Calculated properties

* hydroxylated m-HfO₂(1̄11) surface with terminal OH, bridging OH and H₂O coverages of 2.3, 2.3 and 2.3 nm⁻², C atom (in C6H18N3Zr; bonded to 3 H and N; one of 6 alike) of the adsorbed product of the step O-H* + Zr(NMe2)4 → O-Zr(NMe2)3* + HNMe2, coverage = 0.76/nm2: r2SCAN ΔSCF on r2SCAN+rVV10 geometries (remark: not checked against measurements; the product may have lower forms) C 1s core-level shift (CLS) vs. gas-phase Zr(NMe2)4 C bonded to 3 H and N, mean of 8 alike atoms -0.44 eV, initial-state part of the C 1s shift (relative to C bonded to 3 H and N in gaseous Zr(NMe2)4, a mean over 8 such atoms) 0.44 eV, final-state (screening) part of the C 1s shift relative to C bonded to 3 H and N in gaseous Zr(NMe2)4, a mean over 8 such atoms -0.88 eV
* CH₃-terminated amorphous SiO₂ (4.1 Si-CH₃ nm⁻²), C atom (in a molecule with no bond to the surface; bonded to 3 H and C; 3.5 Å above the adsorbate-free surface's top heavy atom; one of 2 alike) of intact adsorbed (3-aminopropyl)triethoxysilane, coverage = 0.69/nm2: r2SCAN ΔSCF on r2SCAN+rVV10 geometries (remark: not checked against measurements; one small patch, and a learned potential made the glass) core-level C 1s binding-energy shift (relative to C bonded to 3 H and C in gaseous APTES) -0.20 eV, initial-state part of the C 1s shift (relative to C bonded to 3 H and C in gaseous APTES) 0.28 eV